Relaxed structures from a DFT study of an In vacancy near the interface of HfO2 on In-terminated InAs(001)

They can include metastable forms and reference structures, such as a clean host or a free molecule. Learned potentials proposed many of the starting structures, and made any amorphous part.

A periodic cell (As40H2Hf42In47O95, charge +3), relaxed in r2SCAN:
226
Lattice="12.2171 0 0 0 12.2171 0 -0.5656 0.4822 28.2393" pbc="T T T"
O 0.432 0.47 0.008
In 11.776 2.81 0.219
In 8.61 6.86 0.414
In 9.219 11.982 0.372
In 2.659 6.605 0.78
As 0.909 11.36 1.139
As 3.294 11.693 1.383
As 1.029 4.732 1.629
As 7.211 4.947 1.577
As 10.602 8.002 1.611
As 7.298 10.851 1.715
As 4.522 8.003 1.833
As 10.236 1.647 1.879
In 8.764 3.412 3.176
In 11.879 6.368 3.25
In 8.979 9.384 3.226
In 3.031 9.63 3.215
In 11.971 0.219 3.324
In 2.491 3.574 3.421
In 5.889 6.382 3.353
In 6.078 12.204 3.559
As 1.339 7.982 4.6
As 1.323 1.717 4.821
As 7.369 1.858 4.814
As 4.32 4.83 4.794
As 10.386 4.808 4.763
As 7.478 7.876 4.819
As 10.444 10.91 4.815
As 4.409 10.912 5.05
In 8.938 0.252 6.35
In 11.97 3.303 6.325
In 2.77 6.447 6.279
In 12.024 9.361 6.295
In 5.808 3.3 6.407
In 8.941 6.331 6.379
In 2.841 0.265 6.471
In 5.999 9.344 6.474
As 1.271 4.885 7.835
As 10.496 1.745 7.855
As 7.371 4.835 7.877
As 4.363 7.831 7.875
As 10.508 7.847 7.854
As 1.325 10.854 7.868
As 4.326 1.803 7.965
As 7.501 10.916 7.951
In 8.963 3.31 9.344
In 5.87 0.202 9.415
In 2.776 3.37 9.44
In 11.997 12.364 9.383
In 5.856 6.332 9.47
In 11.992 6.374 9.475
In 2.863 9.348 9.451
In 9.022 9.321 9.478
As 7.45 1.762 10.812
As 1.256 1.74 10.872
As 10.408 4.846 10.941
As 4.287 4.878 11.012
As 7.417 7.824 11.003
As 1.327 7.871 11.036
As 4.416 10.847 10.959
As 10.648 10.752 10.982
In 8.94 12.3 12.193
In 5.972 3.34 12.327
In 11.907 3.236 12.387
In 2.808 12.406 12.352
In 8.914 6.317 12.605
In 5.957 9.37 12.599
In 2.772 6.37 12.661
In -0.013 9.388 12.778
As 4.487 1.694 13.671
As 10.228 1.712 13.741
As 7.725 10.823 13.937
As 1.243 4.606 14.027
As 7.345 4.714 14.131
As 10.585 7.675 14.173
As 4.299 7.974 14.177
As 1.527 11.094 14.232
In 5.991 12.364 15.12
In 11.825 0.439 15.314
In 3.088 3.176 15.258
In 8.535 2.743 15.51
In 11.533 5.554 15.533
In 5.587 6.104 15.492
In 9.415 9.458 15.705
In 3.248 9.729 15.955
O 3.916 4.917 16.098
O 11.087 10.801 16.051
O 10.095 4.139 16.153
O 5.158 10.815 16.239
O 6.697 1.709 16.438
O 2.789 1.725 16.659
O -0.104 1.997 16.801
H 8.233 9.327 16.952
O 9.451 1.692 17.186
O 1.6 9.255 17.314
O 8.467 6.528 17.65
O 10.928 8.342 17.599
O 11.822 5.346 17.72
O 5.639 6.341 17.655
Hf -0.243 10.101 17.734
Hf 10.746 3.213 17.836
O 4.153 9.034 17.836
Hf 1.488 1.675 18.048
Hf 3.896 5.306 18.101
Hf 5.698 10.356 18.187
Hf 5.855 1.814 18.267
O 0.828 11.93 18.305
O 4.736 3.382 18.352
Hf 10.27 6.702 18.507
O 7.549 11.389 18.525
O 4.925 12.282 18.511
O 2.319 3.922 18.603
O 10.14 10.886 18.629
O 2.315 6.538 18.746
Hf 9.097 0.49 18.788
Hf 7.114 6.805 18.98
O 6.935 8.872 18.999
Hf 2.602 8.667 19.093
O 0.145 3.069 19.232
O 9.768 4.582 19.167
O 7.572 2.027 19.256
Hf 0.799 5.144 19.477
O 2.613 1.301 19.73
O 10.049 2.106 19.656
O 0.504 9.592 19.676
Hf 8.656 9.951 19.717
O 2.929 10.583 19.774
O 9.03 7.744 19.888
O 11.776 6.842 19.985
O 4.39 5.139 20.097
O 7.259 5.084 20.105
Hf 3.522 3.23 20.248
Hf 8.493 3.49 20.311
O 4.33 7.913 20.256
O 5.361 10.437 20.263
O 5.087 1.889 20.436
Hf 1.244 11.488 20.404
Hf 4.258 12.113 20.467
O 11.753 12.512 20.579
O 8.988 11.834 20.75
Hf 11.565 2.361 21.116
O 2.179 4.872 21.069
O 1.84 7.818 21.187
O 10.222 9.513 21.229
Hf -0.045 8.392 21.256
O -0.252 4.529 21.405
Hf 3.47 6.499 21.482
O 6.875 7.308 21.523
Hf 5.607 8.902 21.544
O 7.672 9.757 21.741
O 2.671 12.149 21.86
O 5.82 12.321 21.91
O 1.207 2.496 21.963
O 9.743 3.243 21.995
O 6.998 3.279 22.022
Hf 8.885 7.953 22.023
O 8.879 5.852 22.107
Hf 10.559 11.494 22.058
O 0.41 10.434 22.155
O 3.753 2.848 22.321
Hf 6.891 5.308 22.286
Hf 5.556 1.959 22.558
O 4.99 5.562 22.585
O 10.876 7.411 22.64
O 11.14 1.145 22.692
Hf 10.598 5.096 22.792
O 4.246 8.022 22.863
Hf 1.459 4.421 22.959
Hf 7.153 11.383 23.158
Hf 2.354 1.393 23.269
O 5.57 10.108 23.295
O 2.779 5.821 23.454
O 9.023 12.235 23.451
Hf 9.798 1.966 23.925
O 0.121 5.623 23.875
O 8.678 8.081 24.023
O 10.809 10.546 23.974
O 6.696 1.075 24.07
O 11.141 3.485 24.134
O 4.074 0.951 24.217
Hf 0.698 10.544 24.296
O 0.958 12.605 24.32
O 2.022 3.151 24.432
O 6.823 5.403 24.358
Hf 4.59 6.157 24.506
Hf 4.236 9.279 24.608
O 9.869 5.717 24.672
O 0.431 8.53 24.674
O 2.687 10.545 24.748
O 8.366 3.066 24.827
Hf 10.656 7.794 24.777
O 7.778 10.504 24.995
O 5.778 7.849 25.126
O 3.244 7.639 25.344
O 10.599 0.974 25.483
Hf 9.628 11.245 25.582
Hf 11.603 4.767 25.72
Hf 7.515 8.561 25.72
Hf 8.268 4.909 25.794
Hf 6.951 1.876 25.905
O 4.216 4.708 25.862
Hf 1.381 7.296 26.069
O 9.93 9.144 26.106
Hf 3.868 12.306 26.095
Hf 0.281 0.91 26.246
O 4.922 10.46 26.179
O 0.032 11.06 26.219
O 1.367 5.256 26.267
O 11.549 6.774 26.252
O 2.306 1.356 26.5
Hf 2.425 3.523 26.456
O 8.188 0.586 26.584
O 8.151 6.767 26.614
O 5.248 1.294 26.729
O 0.251 3.043 26.711
O 6.928 3.722 26.881
O 10.022 4.324 26.956
H 2.883 6.604 27.503
O 9.905 11.185 27.624
O 0.982 8.428 27.674
O 6.986 8.916 27.664
In 5.178 4.366 27.836
In 11.452 9.713 27.83
O 3.451 11.472 28.126
O 3.344 3.606 28.197
In 5.199 9.974 28.233

A periodic cell (As40H2Hf42In47O95, charge +3), relaxed in r2SCAN:
226
Lattice="12.2171 0 0 0 12.2171 0 -0.5656 0.4822 28.2393" pbc="T T T"
In 5.938 9.662 0.006
O 0.292 0.698 0.106
In 11.893 2.741 0.221
In 8.645 6.896 0.419
In 9.336 11.97 0.389
In 2.611 6.596 0.811
As 3.612 12.139 1.328
As 4.571 2.121 1.404
As 7.118 5.085 1.567
As 10.676 7.957 1.645
As 1.121 4.612 1.663
As 10.079 1.814 1.808
As 4.383 8.188 1.798
As 7.439 10.848 1.789
In 2.84 3.232 3.16
In 8.491 3.378 3.213
In 11.846 6.144 3.202
In 8.983 9.313 3.249
In 5.696 12.197 3.225
In 5.715 6.471 3.341
In 11.603 0.584 3.526
In 3.041 9.212 3.753
As 7.117 1.7 4.723
As 10.252 4.72 4.743
As 1.329 1.751 4.783
As 4.23 4.821 4.777
As 1.136 7.758 4.771
As 7.42 7.842 4.814
As 10.412 10.878 4.823
As 4.39 10.913 5.117
In 8.776 0.226 6.283
In 5.732 3.282 6.343
In 11.902 3.265 6.301
In 2.716 6.287 6.374
In 8.858 6.273 6.372
In 11.939 9.341 6.385
In 2.716 0.216 6.477
In 5.944 9.282 6.505
As 10.402 1.681 7.796
As 4.247 1.778 7.925
As 1.173 4.788 7.895
As 7.305 4.763 7.869
As 4.303 7.762 7.896
As 10.404 7.795 7.872
As 1.266 10.807 7.92
As 7.433 10.881 7.957
In 8.917 3.257 9.324
In 5.792 0.191 9.391
In 11.898 12.335 9.374
In 2.72 3.289 9.468
In 5.804 6.265 9.472
In 11.917 6.34 9.492
In 2.83 9.293 9.475
In 8.945 9.283 9.498
As 7.396 1.722 10.8
As 1.18 1.678 10.881
As 10.344 4.798 10.944
As 4.231 4.825 11.018
As 1.272 7.83 11.043
As 7.351 7.774 11.01
As 10.585 10.712 10.986
As 4.373 10.819 10.957
In 8.879 12.265 12.192
In 5.934 3.303 12.326
In 11.86 3.205 12.39
In 2.759 12.365 12.354
In 8.866 6.282 12.604
In 5.914 9.344 12.599
In 2.727 6.332 12.662
In -0.057 9.361 12.781
As 4.447 1.656 13.665
As 10.186 1.672 13.737
As 7.687 10.783 13.944
As 1.207 4.568 14.027
As 7.315 4.674 14.128
As 10.541 7.646 14.17
As 4.258 7.945 14.171
As 1.492 11.059 14.239
In 5.964 12.343 15.116
In 11.798 0.422 15.313
In 3.069 3.156 15.252
In 8.517 2.711 15.513
In 11.501 5.531 15.523
In 5.57 6.085 15.475
In 9.398 9.43 15.72
In 3.237 9.707 15.955
O 3.899 4.899 16.085
O 11.062 10.785 16.057
O 10.071 4.115 16.154
O 5.141 10.794 16.243
O 6.691 1.682 16.433
O 2.785 1.708 16.657
O -0.112 1.985 16.792
H 8.212 9.325 16.966
O 9.448 1.663 17.191
O 1.594 9.243 17.317
O 5.64 6.324 17.64
O 8.468 6.516 17.648
O 10.917 8.335 17.589
O 11.814 5.334 17.709
Hf -0.25 10.091 17.731
Hf 10.736 3.196 17.833
O 4.154 9.013 17.835
Hf 1.481 1.664 18.041
Hf 3.894 5.294 18.086
Hf 5.695 10.338 18.187
Hf 5.858 1.8 18.266
O 4.739 3.37 18.338
O 0.819 11.919 18.296
Hf 10.272 6.693 18.505
O 7.547 11.375 18.542
O 4.926 12.267 18.505
O 2.317 3.914 18.591
O 10.14 10.877 18.646
O 2.319 6.531 18.731
Hf 9.095 0.477 18.8
Hf 7.109 6.786 18.973
O 6.93 8.855 19.01
Hf 2.604 8.657 19.091
O 0.143 3.056 19.222
O 9.772 4.569 19.17
O 7.574 2.017 19.257
Hf 0.801 5.139 19.456
O 2.605 1.288 19.724
O 10.047 2.095 19.655
O 0.501 9.59 19.673
Hf 8.653 9.94 19.724
O 2.928 10.577 19.763
O 9.037 7.739 19.88
O 11.791 6.846 19.97
O 4.396 5.133 20.081
O 7.266 5.071 20.102
Hf 3.53 3.219 20.234
Hf 8.497 3.477 20.321
O 4.347 7.908 20.254
O 5.361 10.429 20.262
O 5.087 1.874 20.423
Hf 1.243 11.481 20.395
Hf 4.26 12.104 20.46
O 11.747 12.501 20.572
O 8.984 11.824 20.783
O 2.186 4.884 21.049
Hf 11.565 2.353 21.105
O 1.862 7.823 21.172
O 10.231 9.505 21.24
Hf -0.025 8.395 21.253
O -0.236 4.53 21.379
Hf 3.49 6.494 21.468
O 6.89 7.293 21.528
Hf 5.627 8.894 21.541
O 7.683 9.738 21.733
O 2.668 12.135 21.852
O 5.834 12.32 21.897
O 1.205 2.499 21.96
O 9.772 3.231 21.992
O 6.997 3.266 22.024
Hf 8.897 7.933 22.006
O 8.898 5.833 22.091
Hf 10.577 11.48 22.068
O 0.414 10.437 22.161
O 3.75 2.856 22.288
Hf 6.912 5.29 22.293
Hf 5.54 1.947 22.564
O 5.009 5.554 22.572
O 10.896 7.394 22.614
O 11.179 1.126 22.694
Hf 10.62 5.081 22.769
Hf 1.475 4.432 22.923
O 4.283 8.009 22.876
Hf 7.182 11.396 23.134
Hf 2.32 1.364 23.253
O 5.592 10.121 23.281
O 2.796 5.832 23.438
O 9.056 12.239 23.497
O 0.146 5.642 23.846
Hf 9.918 1.943 23.994
O 8.72 8.062 24.006
O 10.841 10.552 24.008
O 6.703 1.058 24.071
O 11.217 3.491 24.109
O 4.08 0.98 24.16
Hf 0.729 10.593 24.335
O 2.105 3.17 24.386
O 6.859 5.401 24.357
O 0.988 12.617 24.38
Hf 4.614 6.198 24.47
Hf 4.277 9.31 24.615
O 9.915 5.717 24.653
Hf 10.707 7.77 24.727
O 0.463 8.54 24.669
O 2.725 10.556 24.73
O 8.426 3.045 24.804
O 7.793 10.48 24.972
O 5.811 7.857 25.113
O 3.279 7.665 25.346
O 10.662 0.926 25.546
Hf 9.623 11.239 25.574
Hf 11.654 4.775 25.709
Hf 7.562 8.533 25.699
Hf 8.341 4.9 25.786
Hf 7.027 1.884 25.887
O 4.239 4.756 25.865
Hf 1.421 7.322 26.06
O 9.926 9.105 26.08
Hf 3.921 12.371 26.06
O 1.437 5.287 26.217
O 11.585 6.788 26.243
O 4.942 10.511 26.179
Hf 2.419 3.508 26.333
O 0.131 10.987 26.318
Hf 0.277 0.842 26.528
O 8.197 0.536 26.606
O 2.33 1.352 26.552
O 5.239 1.473 26.602
O 0.358 3.078 26.6
O 8.176 6.74 26.628
O 7.01 3.732 26.871
O 10.086 4.281 26.918
H 2.914 6.635 27.551
O 7.028 8.925 27.629
O 9.984 11.148 27.62
In 5.283 4.537 27.717
O 0.98 8.432 27.684
In 11.364 9.538 27.712
O 3.388 3.638 28.161
O 3.824 11.785 28.173

A periodic cell (As40H2Hf42In47O95, net moment 1 μB), relaxed in r2SCAN:
226
Lattice="12.2171 0 0 0 12.2171 0 -0.5656 0.4822 28.2393" pbc="T T T"
O 1.137 0.035 0.213
In 5.928 3.207 0.169
In 11.81 3.094 0.317
In 8.581 6.833 0.409
In 9.218 11.942 0.407
In 2.746 6.553 0.734
As 0.944 10.947 1.421
As 10.617 7.873 1.635
As 7.301 4.919 1.705
As 10.314 1.658 1.813
As 1.2 4.702 1.753
As 4.52 8.066 1.813
As 7.381 10.771 1.798
As 4.693 1.681 1.957
In 2.881 9.759 2.988
In 2.887 3.191 3.16
In 8.844 3.378 3.25
In 9.039 9.308 3.237
In 11.946 0.159 3.308
In 11.966 6.303 3.294
In 5.848 6.381 3.367
In 6.045 0.078 3.461
As 1.369 7.992 4.59
As 1.327 1.714 4.749
As 4.289 4.792 4.784
As 10.447 4.781 4.822
As 7.479 7.846 4.83
As 7.456 1.797 4.875
As 4.37 10.884 4.89
As 10.441 10.871 4.854
In 2.77 6.41 6.238
In 2.825 0.224 6.346
In 12.036 3.248 6.304
In 5.837 3.294 6.344
In 12.047 9.329 6.287
In 8.956 0.21 6.391
In 8.941 6.301 6.379
In 5.918 9.335 6.372
As 1.284 4.859 7.842
As 10.537 1.716 7.87
As 4.319 1.766 7.887
As 7.377 4.8 7.887
As 4.355 7.806 7.857
As 10.507 7.829 7.859
As 1.349 10.841 7.856
As 7.44 10.871 7.921
In 8.978 3.272 9.329
In 5.842 0.192 9.374
In 2.799 3.325 9.399
In 5.852 6.315 9.444
In 2.868 9.327 9.428
In 8.987 9.3 9.446
In 12.021 12.333 9.379
In 11.993 6.345 9.461
As 7.438 1.735 10.793
As 1.269 1.72 10.874
As 10.403 4.823 10.942
As 4.284 4.854 10.995
As 7.402 7.805 11.005
As 1.324 7.855 11.031
As 10.625 10.731 10.964
As 4.41 10.832 10.953
In 8.915 12.272 12.188
In 5.967 3.32 12.309
In 11.906 3.213 12.379
In 2.81 12.385 12.356
In 8.898 6.292 12.594
In 2.772 6.351 12.648
In 5.956 9.371 12.598
In -0.035 9.373 12.756
As 4.492 1.676 13.673
As 10.21 1.694 13.733
As 1.232 4.592 14.025
As 7.736 10.792 13.956
As 7.327 4.694 14.13
As 10.57 7.652 14.165
As 4.292 7.964 14.177
As 1.505 11.079 14.228
In 6.003 12.35 15.122
In 3.082 3.161 15.246
In 11.802 0.429 15.318
In 8.513 2.719 15.514
In 11.506 5.531 15.525
In 5.581 6.097 15.504
In 9.444 9.383 15.785
In 3.232 9.729 15.955
O 10.06 4.126 16.147
O 3.911 4.901 16.081
O 11.072 10.792 16.055
O 5.144 10.819 16.24
O 6.676 1.694 16.456
O 2.723 1.705 16.623
O -0.152 1.989 16.799
H 8.153 9.322 16.925
O 9.413 1.687 17.202
O 1.572 9.252 17.315
O 10.869 8.354 17.57
O 11.779 5.356 17.7
O 5.617 6.324 17.663
O 8.431 6.533 17.667
Hf 10.701 3.213 17.848
O 4.131 9.049 17.824
Hf -0.254 10.122 17.753
Hf 1.451 1.686 18.039
Hf 3.87 5.275 18.096
Hf 5.68 10.36 18.195
Hf 5.835 1.802 18.293
O 4.695 3.347 18.324
O 0.787 11.931 18.29
Hf 10.237 6.709 18.515
O 7.528 11.387 18.538
O 4.898 12.276 18.521
O 2.274 3.903 18.567
O 10.114 10.881 18.63
O 2.295 6.529 18.707
Hf 9.078 0.482 18.816
Hf 7.078 6.798 19.012
O 6.912 8.873 19.018
Hf 2.58 8.665 19.094
O 0.105 3.074 19.219
O 9.741 4.582 19.171
O 7.546 2.01 19.292
Hf 0.764 5.149 19.454
O 2.573 1.263 19.705
O 10.025 2.109 19.662
O 0.467 9.604 19.679
Hf 8.636 9.945 19.746
O 2.899 10.576 19.784
O 9.022 7.756 19.889
O 11.762 6.856 19.972
O 4.358 5.1 20.073
O 7.238 5.065 20.099
O 4.344 7.895 20.194
Hf 3.452 3.207 20.269
Hf 8.467 3.478 20.349
O 5.34 10.445 20.26
Hf 1.231 11.505 20.427
O 5.022 1.883 20.457
Hf 4.234 12.113 20.494
O 11.725 12.511 20.576
O 8.985 11.834 20.765
O 2.135 4.907 21.003
Hf 11.545 2.357 21.129
O 1.841 7.85 21.12
O 10.227 9.514 21.237
Hf -0.055 8.41 21.275
O -0.28 4.524 21.4
Hf 3.456 6.508 21.433
O 6.885 7.299 21.496
Hf 5.615 8.896 21.515
O 7.685 9.75 21.723
O 1.229 2.489 21.872
O 2.644 12.166 21.872
O 5.806 12.331 21.922
O 9.736 3.227 22.002
O 6.96 3.276 22.044
Hf 8.882 7.947 22.043
O 8.872 5.844 22.084
Hf 10.567 11.493 22.087
O 0.415 10.439 22.161
O 3.699 2.95 22.307
Hf 6.891 5.289 22.315
O 4.995 5.62 22.529
Hf 5.469 1.948 22.623
O 10.868 7.407 22.64
O 11.188 1.141 22.725
Hf 10.566 5.069 22.812
O 4.212 8.072 22.784
Hf 1.429 4.435 22.898
Hf 7.162 11.408 23.185
Hf 2.31 1.42 23.325
O 2.731 5.868 23.347
O 5.612 10.089 23.255
O 9.053 12.249 23.454
O 0.096 5.608 23.861
O 8.67 8.07 24.033
O 10.832 10.554 23.983
O 4.11 1.092 24.093
O 6.712 1.059 24.087
Hf 9.882 1.899 24.053
O 11.145 3.466 24.131
O 6.846 5.35 24.348
O 1.834 3.153 24.371
Hf 4.534 6.121 24.449
Hf 0.71 10.548 24.371
O 0.985 12.591 24.439
Hf 4.259 9.273 24.575
O 9.85 5.683 24.678
O 0.42 8.51 24.668
Hf 10.65 7.76 24.801
O 2.718 10.545 24.806
O 8.429 3.042 24.886
O 7.846 10.497 24.974
O 5.772 7.797 25.059
O 3.231 7.622 25.285
O 4.153 4.503 25.447
O 10.693 0.922 25.587
Hf 9.694 11.215 25.642
Hf 11.621 4.702 25.72
Hf 7.446 8.584 25.709
Hf 8.238 4.907 25.839
Hf 6.994 1.868 25.915
O 5.141 10.412 26.011
Hf 1.382 7.261 26.056
O 9.967 9.122 26.132
O 1.368 5.21 26.221
O 11.559 6.72 26.24
Hf 3.938 12.241 26.225
Hf 2.589 3.581 26.329
O 0.021 10.987 26.256
O 2.412 1.424 26.417
Hf 0.422 0.86 26.471
O 8.204 0.543 26.596
O 8.131 6.787 26.59
O 5.273 1.392 26.748
O 0.176 2.958 26.824
O 6.937 3.693 26.951
O 10.026 4.408 26.994
H 2.89 6.63 27.407
O 0.982 8.364 27.666
O 6.97 8.896 27.664
O 9.96 11.182 27.675
In 11.456 9.64 27.894
O 3.389 4.027 28.03
O 3.699 11.477 27.971
In 5.227 10.063 28.213

A periodic cell (As40H2Hf42In47O95, charge +4, net moment 1 μB), relaxed in r2SCAN:
226
Lattice="12.2171 0 0 0 12.2171 0 -0.5656 0.4822 28.2393" pbc="T T T"
O 0.435 0.468 0.012
In 11.771 2.805 0.216
In 8.61 6.856 0.412
In 9.22 11.979 0.37
In 2.658 6.603 0.775
As 0.911 11.355 1.137
As 3.3 11.694 1.382
As 1.024 4.731 1.622
As 7.207 4.944 1.575
As 10.601 8 1.61
As 7.298 10.846 1.711
As 4.518 8.005 1.833
As 10.235 1.643 1.881
In 8.758 3.409 3.168
In 11.875 6.362 3.24
In 8.977 9.382 3.218
In 3.026 9.628 3.216
In 11.973 0.213 3.317
In 5.885 6.38 3.346
In 2.487 3.572 3.408
In 6.069 12.2 3.546
As 1.333 7.979 4.596
As 1.319 1.717 4.817
As 7.362 1.854 4.808
As 4.315 4.828 4.788
As 10.379 4.806 4.759
As 7.473 7.874 4.814
As 10.441 10.907 4.811
As 4.403 10.909 5.05
In 8.93 0.248 6.339
In 11.962 3.3 6.316
In 2.765 6.443 6.269
In 12.019 9.36 6.287
In 5.802 3.298 6.396
In 8.936 6.33 6.372
In 2.834 0.265 6.464
In 5.994 9.339 6.468
As 10.488 1.741 7.847
As 1.262 4.883 7.828
As 7.364 4.834 7.869
As 4.355 7.828 7.869
As 10.504 7.845 7.851
As 1.317 10.853 7.864
As 7.496 10.911 7.946
As 4.32 1.804 7.958
In 8.954 3.305 9.34
In 5.859 0.198 9.409
In 2.771 3.37 9.437
In 2.852 9.343 9.449
In 11.986 12.364 9.384
In 5.853 6.331 9.467
In 11.986 6.368 9.474
In 9.019 9.319 9.482
As 7.438 1.758 10.803
As 1.255 1.736 10.864
As 10.399 4.841 10.935
As 4.407 10.841 10.949
As 4.277 4.884 11.005
As 7.41 7.824 10.999
As 1.314 7.87 11.033
As 10.639 10.755 10.986
In 8.894 12.281 12.219
In 5.964 3.34 12.33
In 11.905 3.231 12.39
In 2.799 12.398 12.364
In 8.901 6.307 12.61
In 5.959 9.386 12.611
In 2.767 6.373 12.671
In -0.023 9.393 12.789
As 4.488 1.684 13.665
As 10.221 1.705 13.726
As 1.249 4.595 14.02
As 7.736 10.781 13.967
As 7.342 4.706 14.128
As 10.591 7.653 14.161
As 4.299 7.973 14.172
As 1.515 11.088 14.236
In 5.997 12.35 15.124
In 11.8 0.442 15.334
In 3.1 3.171 15.269
In 8.531 2.725 15.522
In 11.534 5.531 15.535
In 5.59 6.106 15.503
In 9.5 9.334 15.852
In 3.248 9.721 15.969
O 10.087 4.127 16.149
O 3.919 4.916 16.095
O 11.104 10.791 16.059
O 5.148 10.813 16.241
O 6.699 1.702 16.434
O 2.79 1.72 16.66
O -0.101 2 16.799
H 8.147 9.349 16.914
O 9.462 1.677 17.183
O 1.598 9.249 17.319
O 8.464 6.54 17.643
O 10.885 8.357 17.558
O 11.818 5.344 17.713
O 5.639 6.341 17.656
Hf 10.743 3.21 17.842
O 4.153 9.029 17.839
Hf -0.219 10.127 17.753
Hf 1.491 1.682 18.052
Hf 3.896 5.304 18.106
Hf 5.699 10.354 18.192
Hf 5.855 1.811 18.27
O 4.734 3.378 18.346
O 0.822 11.93 18.299
Hf 10.264 6.697 18.507
O 7.546 11.39 18.532
O 4.924 12.28 18.511
O 2.317 3.918 18.601
O 10.133 10.875 18.626
O 2.314 6.534 18.745
Hf 9.097 0.485 18.794
Hf 7.113 6.806 18.985
O 6.934 8.872 19.008
Hf 2.605 8.662 19.106
O 0.143 3.07 19.229
O 9.765 4.59 19.16
O 7.575 2.029 19.251
Hf 0.8 5.146 19.479
O 2.61 1.297 19.731
O 10.048 2.111 19.652
O 0.501 9.591 19.682
Hf 8.65 9.952 19.731
O 2.922 10.585 19.772
O 9.032 7.741 19.887
O 11.777 6.852 19.969
O 4.389 5.135 20.096
O 7.258 5.084 20.101
Hf 3.521 3.227 20.251
Hf 8.491 3.492 20.313
O 4.329 7.91 20.256
O 5.356 10.434 20.263
O 5.088 1.888 20.432
Hf 1.246 11.489 20.425
Hf 4.258 12.112 20.468
O 11.753 12.512 20.574
O 8.991 11.835 20.751
Hf 11.565 2.36 21.117
O 2.178 4.87 21.068
O 1.84 7.816 21.183
O 10.222 9.511 21.233
Hf -0.047 8.39 21.262
O -0.254 4.533 21.4
Hf 3.47 6.496 21.486
O 6.875 7.305 21.521
Hf 5.607 8.9 21.547
O 7.671 9.756 21.743
O 2.673 12.148 21.864
O 5.82 12.32 21.909
O 1.207 2.496 21.962
O 9.745 3.24 21.993
O 6.999 3.277 22.018
Hf 8.884 7.947 22.026
O 8.877 5.847 22.105
Hf 10.559 11.492 22.064
O 0.412 10.433 22.156
O 3.754 2.843 22.32
Hf 6.89 5.305 22.289
Hf 5.558 1.956 22.559
O 4.989 5.557 22.585
O 10.875 7.404 22.637
O 11.142 1.142 22.691
Hf 10.596 5.092 22.793
O 4.246 8.019 22.863
Hf 1.457 4.421 22.96
Hf 7.15 11.383 23.165
Hf 2.355 1.396 23.274
O 5.569 10.105 23.296
O 2.778 5.819 23.454
O 9.023 12.233 23.452
Hf 9.8 1.963 23.927
O 0.12 5.622 23.875
O 8.679 8.078 24.024
O 10.811 10.546 23.976
O 6.695 1.072 24.072
O 11.144 3.482 24.132
O 4.075 0.95 24.217
Hf 0.7 10.542 24.302
O 0.958 12.604 24.321
O 2.021 3.151 24.432
O 6.822 5.4 24.358
Hf 4.59 6.153 24.508
Hf 4.235 9.276 24.609
O 9.868 5.713 24.672
O 0.43 8.526 24.671
O 8.366 3.062 24.826
Hf 10.657 7.789 24.777
O 2.688 10.544 24.751
O 7.778 10.501 24.997
O 5.778 7.845 25.125
O 3.245 7.635 25.344
O 10.6 0.971 25.485
Hf 9.628 11.242 25.584
Hf 11.602 4.764 25.72
Hf 7.514 8.557 25.72
Hf 8.268 4.906 25.794
Hf 6.952 1.874 25.907
O 4.215 4.703 25.864
Hf 1.381 7.292 26.066
O 9.933 9.141 26.107
Hf 3.87 12.304 26.093
Hf 0.282 0.908 26.247
O 4.923 10.458 26.179
O 0.036 11.057 26.222
O 1.367 5.253 26.267
O 11.549 6.77 26.253
O 2.307 1.354 26.5
Hf 2.425 3.52 26.458
O 8.189 0.582 26.585
O 8.152 6.764 26.614
O 5.248 1.293 26.731
O 0.249 3.04 26.713
O 6.93 3.719 26.884
O 10.021 4.32 26.955
H 2.888 6.602 27.502
O 9.908 11.181 27.626
O 0.982 8.425 27.672
O 6.986 8.911 27.665
In 5.176 4.355 27.834
In 11.451 9.703 27.822
O 3.454 11.472 28.13
O 3.34 3.604 28.202
In 5.2 9.97 28.229
